Simulation summary

Formula & Space group & Case & Method & Volume [Å³/atom] \\
\hline
LaIr3Rh2 & P6/mmm, hexagonal & - & r2SCAN+rVV10 & 17 \\
W2Ru2CuAl3 & P4mm, tetragonal & - & LDA & 14 \\
ZrNbAs & I4/mmm, tetragonal & - & optB88-vdW & 19 \\
Ti4Pt3Cu & Pmmm & - & r²SCAN & 15 \\
chalcopyrite copper gallium telluride & - & +1.5% uniaxial strain along [001] & PBEsol & 27 \\
ordered PtTeSe0.5S0.5 & Pm, monoclinic & - & r²SCAN & 23 \\
Hg2STe & P3m1 & - & PBEsol & 30 \\
LiAgAsCl6 & C2, monoclinic & - & PBEsol & 25 \\